First-principles data

Calculations on a Zn atom (bonded to 5 O; 2.88 Å from the defect) at interstitial H (charge -1; as a hydroxyl; nearest metals Zn at 2.4 Å, Zn at 2.4 Å, Zn at 2.4 Å, Zn at 2.9 Å and Zn at 3.0 Å) in glassy InGaZnO4 with LAK on r2SCAN geometries (remark: such values missed their lab check; a learned potential made the glass; metals trap two of the electrons, and in HSE06 such forms are almost never as stable as charge +1; includes a lasting rearrangement of the glass) yield a ⁶⁷Zn C_Q of -16.7 MHz.